Simulation summary

Task: estimate the r2SCAN result for La2Ir4Ga3Ge in No. 115.
Answer: ω_p 3.66 eV, r.m.s. Fermi speed 4.20 ×10⁵ m/s, electrical resistivity times electron MFP 16.7 ×10⁻¹⁶ Ω m², smallest intraband plasma frequency 2.59 eV, largest principal value of ω_p 4.09 eV and resistivity–mean free path product along the best axis 13.6 ×10⁻¹⁶ Ω m²

Q: What does r2SCAN give for Zr3Cu4Si4 in No. 71?
A: The ω_p is 3.68 eV, the r.m.s. Fermi speed is 5.13 ×10⁵ m/s, the electrical resistivity times electron MFP is 19.5 ×10⁻¹⁶ Ω m², the smallest intraband plasma frequency is 3.47 eV, the largest principal value of ω_p is 3.82 eV and the resistivity–mean free path product along the best axis is 18.8 ×10⁻¹⁶ Ω m².

Q: What does r2SCAN give for BaCaPdAu in No. 160?
A: The ω_p is 3.46 eV, the r.m.s. Fermi speed is 5.54 ×10⁵ m/s, the electrical resistivity times electron MFP is 23.5 ×10⁻¹⁶ Ω m², the smallest intraband plasma frequency is 3.39 eV, the largest principal value of ω_p is 3.49 eV and the resistivity–mean free path product along the best axis is 23.2 ×10⁻¹⁶ Ω m².

Q: What does r2SCAN give for Sr2AgZnN in P21/m?
A: The ω_p is 2.65 eV, the r.m.s. Fermi speed is 4.33 ×10⁵ m/s, the electrical resistivity times electron MFP is 33.3 ×10⁻¹⁶ Ω m², the smallest intraband plasma frequency is 1.44 eV, the largest principal value of ω_p is 3.83 eV and the resistivity–mean free path product along the best axis is 17.9 ×10⁻¹⁶ Ω m².

Q: What does r2SCAN give for Fe3Pt13 in No. 38?
A: The ω_p is 4.61 eV, the r.m.s. Fermi speed is 3.95 ×10⁵ m/s, the electrical resistivity times electron MFP is 11.8 ×10⁻¹⁶ Ω m², the smallest intraband plasma frequency is 4.02 eV, the largest principal value of ω_p is 5.04 eV and the resistivity–mean free path product along the best axis is 9.82 ×10⁻¹⁶ Ω m².

Task: estimate the r2SCAN+rVV10 result for Pt3GaO8 in No. 166.
Answer: ω_p 0.99 eV, r.m.s. Fermi speed 1.00 ×10⁵ m/s, electrical resistivity times electron MFP 56.0 ×10⁻¹⁶ Ω m², smallest intraband plasma frequency 0.55 eV, largest principal value of ω_p 1.15 eV and resistivity–mean free path product along the best axis 42.1 ×10⁻¹⁶ Ω m²

Q: What does r2SCAN give for Ba4MgAg in No. 123?
A: The ω_p is 2.41 eV, the r.m.s. Fermi speed is 3.56 ×10⁵ m/s, the electrical resistivity times electron MFP is 32.0 ×10⁻¹⁶ Ω m², the smallest intraband plasma frequency is 1.11 eV, the largest principal value of ω_p is 2.85 eV and the resistivity–mean free path product along the best axis is 23.1 ×10⁻¹⁶ Ω m².

Task: estimate the r2SCAN result for Zr2Ni2Rh in No. 127.
Answer: ω_p 3.80 eV, r.m.s. Fermi speed 3.30 ×10⁵ m/s, electrical resistivity times electron MFP 11.9 ×10⁻¹⁶ Ω m², smallest intraband plasma frequency 3.48 eV, largest principal value of ω_p 4.38 eV and resistivity–mean free path product along the best axis 10.0 ×10⁻¹⁶ Ω m²

Task: estimate the r2SCAN result for MgCuAg in P4/nmm.
Answer: ω_p 7.80 eV, r.m.s. Fermi speed 11.4 ×10⁵ m/s, electrical resistivity times electron MFP 9.62 ×10⁻¹⁶ Ω m², smallest intraband plasma frequency 7.78 eV, largest principal value of ω_p 7.81 eV and resistivity–mean free path product along the best axis 9.16 ×10⁻¹⁶ Ω m²

Q: What does r2SCAN give for Fe6Ge2Si in No. 189?
A: The ω_p is 3.32 eV, the r.m.s. Fermi speed is 3.92 ×10⁵ m/s, the electrical resistivity times electron MFP is 23.7 ×10⁻¹⁶ Ω m², the smallest intraband plasma frequency is 3.16 eV, the largest principal value of ω_p is 3.62 eV and the resistivity–mean free path product along the best axis is 18.0 ×10⁻¹⁶ Ω m².

Q: What does r2SCAN give for Ti3NbC2P2 in No. 156?
A: The ω_p is 3.13 eV, the r.m.s. Fermi speed is 3.52 ×10⁵ m/s, the electrical resistivity times electron MFP is 18.3 ×10⁻¹⁶ Ω m², the smallest intraband plasma frequency is 2.66 eV, the largest principal value of ω_p is 3.34 eV and the resistivity–mean free path product along the best axis is 16.3 ×10⁻¹⁶ Ω m².

Q: What does r2SCAN give for Ti3Fe4As4 in No. 6?
A: The ω_p is 1.08 eV, the r.m.s. Fermi speed is 1.29 ×10⁵ m/s, the electrical resistivity times electron MFP is 59.5 ×10⁻¹⁶ Ω m², the smallest intraband plasma frequency is 0.92 eV, the largest principal value of ω_p is 1.15 eV and the resistivity–mean free path product along the best axis is 51.9 ×10⁻¹⁶ Ω m².